Computed values

HSE06 on r²SCAN geometries predicts that an O atom (bonded to 2 In and 1 Ga at 1.84 to 2.24 Å) in amorphous In-Ga-Zn oxide (In:Ga:Zn = 10:1:1) (defect-free, quenched sample 7) (remark: such values missed their lab check; a learned potential made the glass) has a quadrupole coupling C_Q of ¹⁷O of 5.25 MHz.
HSE06 on r²SCAN geometries gives an O atom (bonded to 1 In, 1 Ga and 2 Zn; 2.80 Å from the defect) at interstitial H (charge +1; as a hydroxyl; nearest metals Ga at 2.4 Å, Zn at 2.4 Å, Zn at 2.6 Å, In at 2.6 Å and In at 2.7 Å) in amorphous InGaZnO_x (In/Ga/Zn molar ratio 3/2/1) (remark: such values missed their lab check; a learned potential made the glass) a quadrupole coupling C_Q of ¹⁷O of -2.15 MHz.
r2SCAN meta-GGA predicts that an O atom (bonded to 2 Ga and 1 Zn at 1.81 to 1.93 Å) in amorphous gallium-zinc oxide (5:1 Ga:Zn) (non-defective cell, melt-quench realization 8) (remark: such values missed their lab check; a learned potential made the glass) has a quadrupole coupling C_Q of ¹⁷O of 5.67 MHz and a field-gradient asymmetry η of 0.32.
LAK on r²SCAN geometries gives an O atom (bonded to 1 In and 3 Zn; 3.04 Å from the defect) at an O vacancy holding one H (charge +1; as H on metal; the missing O was bonded to 1 In and 2 Zn; nearest metals Zn at 1.9 Å, Zn at 2.0 Å, In at 2.1 Å, In at 3.3 Å and Ga at 3.4 Å) in amorphous InGaZnO_x (In/Ga/Zn molar ratio 3/1/2) (remark: such values missed their lab check; a learned potential made the glass) a quadrupole coupling C_Q of ¹⁷O of 2.74 MHz.
HSE06 on r²SCAN geometries gives an O atom (bonded to 2 In and 2 Zn at 1.98 to 2.21 Å) in amorphous In-Zn oxide (In:Zn = 1:2) (defect-free, quenched sample 6) (remark: such values missed their lab check; a learned potential made the glass; the sign means little, as η is near 1) a quadrupole coupling C_Q of ¹⁷O of 2.94 MHz.
LAK on r²SCAN geometries gives an O atom (bonded to 4 In and 1 Zn; 3.34 Å from the defect) at an O vacancy holding two H (charge +2; as one H on metal and a hydroxyl; the missing O was bonded to 2 In and 1 Zn; nearest metals Zn at 1.8 Å, In at 2.2 Å, In at 2.5 Å, In at 3.4 Å and In at 3.4 Å) in amorphous indium-zinc oxide (5:1 In:Zn) (remark: such values missed their lab check; a learned potential made the glass) a quadrupole coupling C_Q of ¹⁷O of -1.67 MHz.
LAK on r²SCAN geometries predicts that an O atom (bonded to 1 In, 1 Ga and 2 Zn; 3.49 Å from the defect) at an O vacancy with one H 3.4 Å away (charge -1; as H on metal; the missing O was bonded to 1 Ga and 3 Zn; the metals nearest to the vacant site are Zn at 1.5 Å, Ga at 1.6 Å, Zn at 2.8 Å, Zn at 3.3 Å and Zn at 3.4 Å) in amorphous InGaZnO_x (In/Ga/Zn molar ratio 1/1/2) (remark: such values missed their lab check; a learned potential made the glass; metals trap two of the electrons, and in HSE06 such forms are almost never as stable as charge +1) has a quadrupole coupling C_Q of ¹⁷O of 2.03 MHz.
r2SCAN meta-GGA gives an O atom (neighbours Zn at 2.04 Å (which has 4 O), In at 2.15 Å (6 O), In at 2.17 Å (5 O), In at 2.42 Å (6 O); 3.99 Å from the defect) at an O vacancy holding one H (charge +1; as H on metal; the missing O was bonded to 3 In; nearest metals In at 2.1 Å, In at 2.2 Å, In at 2.5 Å, Zn at 3.1 Å and Zn at 3.1 Å) in amorphous indium-zinc oxide (2:1 In:Zn) (remark: such values missed their lab check; a learned potential made the glass) a quadrupole coupling C_Q of ¹⁷O of 1.55 MHz and a field-gradient asymmetry η of 0.76.
r2SCAN meta-GGA gives an O atom (bonded to 2 In and 1 Zn; 3.92 Å from the defect) at interstitial H (charge -1; as a hydroxyl; nearest metals Zn at 2.4 Å, Zn at 2.5 Å, Zn at 2.7 Å, Zn at 2.8 Å and Zn at 2.8 Å) in amorphous indium-zinc oxide (1:5 In:Zn) (remark: such values missed their lab check; a learned potential made the glass; it may ionize in a larger cell; metals trap two of the electrons, and in HSE06 such forms are almost never as stable as charge +1) a quadrupole coupling C_Q of ¹⁷O of 5.27 MHz and a field-gradient asymmetry η of 0.35.
LAK on r²SCAN geometries gives an O atom (bonded to 1 In and 2 Ga; 2.08 Å from the defect) at an O vacancy (charge +2; the missing O was bonded to 2 In and 1 Ga; nearest metals Ga at 1.9 Å, In at 2.5 Å, In at 2.8 Å, In at 3.2 Å and In at 3.6 Å) in amorphous indium-gallium oxide (2:1 In:Ga) (remark: such values missed their lab check; a learned potential made the glass; includes a lasting rearrangement of the glass) a quadrupole coupling C_Q of ¹⁷O of 5.40 MHz.
r2SCAN meta-GGA predicts that an O atom (neighbours Ga at 1.91 Å (which has 4 O), Zn at 1.92 Å (4 O), Zn at 1.98 Å (4 O), Zn at 2.17 Å (4 O); 3.84 Å from the defect) at an O vacancy (charge 0; the missing O was bonded to 2 Ga and 1 Zn; nearest metals Ga at 1.5 Å, Ga at 1.7 Å, Ga at 3.5 Å, Ga at 3.6 Å and Zn at 3.6 Å) in amorphous gallium-zinc oxide (1:1 Ga:Zn) (remark: such values missed their lab check; a learned potential made the glass; includes a lasting rearrangement of the glass; the sign means little, as η is near 1) has a quadrupole coupling C_Q of ¹⁷O of 2.43 MHz and a field-gradient asymmetry η of 0.99.
LAK on r²SCAN geometries predicts that an O atom (bonded to 3 Ga; 3.97 Å from the defect) at an O vacancy with two H 4.2 and 7.2 Å away (charge +2; as one H on metal and a hydroxyl; the missing O was bonded to 3 Ga; the metals nearest to the vacant site are Ga at 1.9 Å, Ga at 2.2 Å, Ga at 2.3 Å, Ga at 3.0 Å and Ga at 3.0 Å) in amorphous indium-gallium oxide (1:5 In:Ga) (remark: such values missed their lab check; a learned potential made the glass) has a quadrupole coupling C_Q of ¹⁷O of 2.96 MHz.
r2SCAN meta-GGA predicts that an O atom (bonded to 2 In and 1 Zn; 3.73 Å from the defect) at an O vacancy holding two H (charge +2; as one H on metal and a hydroxyl; the missing O was bonded to 4 In; nearest metals In at 2.1 Å, In at 2.3 Å, In at 2.5 Å, In at 2.6 Å and Ga at 3.3 Å) in amorphous In-Ga-Zn oxide (In:Ga:Zn = 4:1:1) (remark: such values missed their lab check; a learned potential made the glass) has a quadrupole coupling C_Q of ¹⁷O of 4.97 MHz and a field-gradient asymmetry η of 0.05.
LAK on r²SCAN geometries gives an O atom (bonded to 1 In, 1 Ga and 1 Zn; to 1 In, 2 Ga and 1 Zn without the defect; 3.49 Å from the defect) at an O vacancy (charge +2; the missing O was bonded to 2 Ga and 1 Zn; nearest metals Ga at 1.6 Å, Ga at 2.0 Å, Zn at 2.4 Å, Ga at 3.3 Å and Zn at 3.3 Å) in amorphous InGaZnO_x (In/Ga/Zn molar ratio 1/3/6) (remark: such values missed their lab check; a learned potential made the glass; includes a lasting rearrangement of the glass) a quadrupole coupling C_Q of ¹⁷O of 4.66 MHz.
r2SCAN meta-GGA gives an O atom (of a hydroxyl; neighbours Ga at 2.03 Å (which has 5 O), Ga at 2.06 Å (5 O), In at 2.49 Å (5 O); H at 0.983 Å; 0.98 Å from the defect) at interstitial H (charge -1; as a hydroxyl; nearest metals Ga at 2.4 Å, Ga at 2.5 Å, Ga at 2.6 Å, Ga at 3.0 Å and In at 3.1 Å) in amorphous InGaZnO_x (In/Ga/Zn molar ratio 1/4/1) (remark: such values missed their lab check; a learned potential made the glass; metals trap two of the electrons, and in HSE06 such forms are almost never as stable as charge +1) a quadrupole coupling C_Q of ¹⁷O of -5.76 MHz and a field-gradient asymmetry η of 0.29.
LAK on r²SCAN geometries predicts that an O atom (neighbours Zn at 1.98 Å (which has 4 O), Zn at 1.98 Å (4 O), Zn at 2.07 Å (4 O), In at 2.17 Å (5 O); 2.45 Å from the defect) at an O vacancy holding one H (charge +1; as H on metal; the missing O was bonded to 2 In and 2 Zn; nearest metals In at 1.8 Å, In at 2.1 Å, Zn at 2.4 Å, Zn at 2.7 Å and Zn at 2.9 Å) in amorphous In-Ga-Zn oxide (In:Ga:Zn = 5:1:6) (remark: such values missed their lab check; a learned potential made the glass; includes a lasting rearrangement of the glass) has a quadrupole coupling C_Q of ¹⁷O of 2.35 MHz and a field-gradient asymmetry η of 0.48.